Q: What does HSE06 give for the (011) Na4MoO2N2 surface [P-1] (top layer Na, then Na and N, from the bulk band edges)?
A: The conduction band minimum below the vacuum level is 0.50 eV.

Task: estimate the HSE06 result for the (001) surface of Ba8Sb4H2O [I4/mmm] (ending in Ba over Sb, from the bulk band edges).
Answer: conduction band minimum below the vacuum level 2.49 eV

Q: What does r²SCAN+U+rVV10 give for the (11-1) C4H8K2N4NiO10 surface [P2_1/c] (top layer O (out of CHON), then a half layer of C2O2, H2O2, KHO2N, C, CHN (out of CHON) and KHO, from the bulk band edges)?
A: The conduction band minimum below the vacuum level is 2.62 eV.

Q: What does r²SCAN+rVV10 give for the (10-10) surface of K6HgSe4 [P63mc] (ending in K over 2 K, from the bulk band edges)?
A: The conduction band minimum below the vacuum level is 1.45 eV.